{"formula": "Ga4AlN2As3", "sg": "Cm", "xc": "DFT (r2SCAN)", "cell parameter a [angstrom]": 6.407, "cell parameter along the b axis [angstrom]": 3.692, "lattice parameter c [angstrom]": 15.32, "calculated density [g/cc]": 5.171, "average nearest-neighbour interatomic distance [angstrom]": 2.146, "average distance d_avg from As to the 4 nearest atoms [angstrom]": 2.374}
{"formula": "MgTiNi2Sb2", "sg": "I-42d", "case": "Te dopant on a Sb site, 6.25% Te", "xc": "DFT (r2SCAN)", "cell parameter a [angstrom]": 5.956, "lattice parameter c [angstrom]": 11.93, "mean distance between the dopant and its 10 nearest neighbours [angstrom]": 2.838, "relative change in volume per atom [%]": 0.125}
{"formula": "YPdAs2", "sg": "C2/m", "case": "Au dopant on a Pd site, 1 in 8", "xc": "DFT (r2SCAN)", "remark": "doubtful: the cells may differ in a second way, such as a distortion that only some of them made, so their differences needn't come from the stated change", "cell parameter a [angstrom]": 5.746, "cell parameter along the b axis [angstrom]": 5.749, "lattice parameter c [angstrom]": 10.05, "mean distance between the dopant and its 8 nearest neighbours [angstrom]": 2.779, "relative change in volume per atom [%]": 0.834}
{"formula": "TiMoC2", "sg": "R-3m", "xc": "DFT (r2SCAN)", "cell parameter a [angstrom]": 3.055, "lattice parameter c [angstrom]": 15.15, "calculated density [g/cc]": 6.828, "average nearest-neighbour interatomic distance [angstrom]": 2.164, "minimum interatomic distance [angstrom]": 2.159}
{"formula": "Y4Ge2N", "sg": "I4/mmm", "case": "As dopant on a Ge site, 1 in 10", "xc": "DFT (r2SCAN)", "cell parameter a [angstrom]": 4.577, "lattice parameter c [angstrom]": 15.24, "mean distance between the dopant and its 9 nearest neighbours [angstrom]": 3.219, "relative change in volume per atom [%]": -0.131}
{"formula": "Pt3In2", "sg": "P63/mmc", "case": "Pb dopant on an In site (site 2 of 3), 1 in 16", "xc": "DFT (r2SCAN)", "cell parameter a [angstrom]": 5.617, "lattice parameter c [angstrom]": 13.88, "mean distance between the dopant and its 6 nearest neighbours [angstrom]": 2.774, "relative change in volume per atom [%]": 0.514}
{"formula": "KBe2BO3F2", "sg": "R32", "case": "Ra dopant on a K site, 1 in 4", "xc": "DFT (r2SCAN)", "cell parameter a [angstrom]": 4.439, "lattice parameter c [angstrom]": 19.53, "mean distance between the dopant and its 6 nearest neighbours [angstrom]": 2.785, "relative change in volume per atom [%]": 6.456}
{"formula": "Mn2RuZnN", "sg": "P4/mmm", "xc": "DFT (PBEsol)", "cell parameter a [angstrom]": 3.764, "lattice parameter c [angstrom]": 3.994}